Task: estimate the optB88-vdW//r2SCAN+rVV10 result for HfCl4 adsorbed on a full inhibitor layer of methanesulfonic acid (bound by MeSO3H → CH3SO3* + ½ H2; 6.1 per nm²) on bare (110) face of tungsten (supercell area of 1.48 nm²) (remark: not checked against measurements).
Answer: adsorption energy for molecular (undissociated) adsorption, negative if favorable -1.13 eV

Task: estimate the ωB97M-V//r2SCAN+rVV10 result for RuO4 adsorbed on a full inhibitor layer of butyltrihydroxysilane (bound by Si(nBu)(OH)3 → SiC4H11O3* + H*; 2.8 per nm²) on methylated a-SiO2 (SiOCH model) with 2.8 Si-CH3 and 1.4 OH per nm² (supercell area of 1.45 nm²) (remark: not checked against measurements; one patch of a glass that a learned potential made; the slab may have a lower form).
Answer: adsorption energy for molecular (undissociated) adsorption, negative if favorable -0.51 eV

Task: estimate the r2SCAN+rVV10 result for H2O adsorbed on a full inhibitor layer of HCOOH (bound by HCOOH → CHO2* + ½ H2; 7.6 per nm²) on bare (0001) face of ruthenium (supercell area of 1.57 nm²) (remark: this method missed its lab check on layers' densities and losses).
Answer: adsorption energy for molecular (undissociated) adsorption, negative if favorable -1.09 eV

Q: What does HSE06-D3(BJ)//r2SCAN+rVV10 give for dicarbonyl(methylcyclopentadienyl)(nitrosyl)molybdenum adsorbed on a full inhibitor layer of acetylacetone (enol) (bound by Hacac + OH* → C5H7O2* + H2O; 3.6 per nm²) on amorphous Al2O3 with 7.2 OH/nm² (supercell area of 1.11 nm²) (remark: not checked against measurements; one patch of a glass that a learned potential made; the slab has a lower form)?
A: The adsorption energy for molecular (undissociated) adsorption, negative if favorable is -0.65 eV.

Task: estimate the r2SCAN+rVV10 result for acetylacetone (enol) adsorbed on TiN(111), with a full layer of O in the places of the next N, and H on one O in three (0.93 nm² cell) (remark: not checked against measurements).
Answer: adsorption energy for molecular (undissociated) adsorption, negative if favorable -1.06 eV

Q: What does rev-vdW-DF2//r2SCAN+rVV10 give for HfI4 adsorbed on a full inhibitor layer of butanal (bound by butanal → C4H8O*; 0.9 per nm²) on a-Si3N4 with an areal density of 4.3 per nm² for NH2 and 4.3 per nm² for NH (supercell area of 1.16 nm²) (remark: not checked against measurements; one patch of a glass that a learned potential made; the slab has a lower form)?
A: The adsorption energy for molecular (undissociated) adsorption, negative if favorable is -1.49 eV.

Q: What does optB88-vdW//r2SCAN+rVV10 give for MoOCl4 adsorbed on clean (010) surface of orthorhombic NiSi (Pnma, b < a and b < c) (supercell area of 1.13 nm²) (remark: not checked against measurements; the slab has a lower form)?
A: The adsorption energy for molecular (undissociated) adsorption, negative if favorable is -3.72 eV.

Task: estimate the ωB97M-V//r2SCAN+rVV10 result for 1,2-ethanedithiol adsorbed on amorphous HfO2 with 6.7 OH/nm² (supercell area of 1.19 nm²) (remark: not checked against measurements; one patch of a glass that a learned potential made).
Answer: adsorption energy for molecular (undissociated) adsorption, negative if favorable -1.21 eV

Q: What does r2SCAN+rVV10 give for trimethoxy(phenyl)silane adsorbed on bare (110) face of molybdenum (supercell area of 1.12 nm²) (remark: crowded by its periodic images)?
A: The adsorption energy for molecular (undissociated) adsorption, negative if favorable is -4.49 eV.

Task: estimate the HSE06-D3(BJ)//r2SCAN+rVV10 result for tricarbonyl(trimethylenemethane)ruthenium adsorbed on a full inhibitor layer of ethanol (bound by EtOH + OH* → C2H5O* + H2O; 4.1 per nm²) on amorphous TiO2 with 4.1 OH/nm² (supercell area of 1.46 nm²) (remark: not checked against measurements; one patch of a glass that a learned potential made).
Answer: adsorption energy for molecular (undissociated) adsorption, negative if favorable -0.77 eV

Q: What does optB88-vdW//r2SCAN+rVV10 give for (cyclopentadienyl)tris(dimethylamido)hafnium adsorbed on a full inhibitor layer of HCOOH (bound by HCOOH → CHO2* + ½ H2; 6.7 per nm²) on bare (111) face of copper (supercell area of 1.48 nm²) (remark: not checked against measurements)?
A: The adsorption energy for molecular (undissociated) adsorption, negative if favorable is -1.15 eV.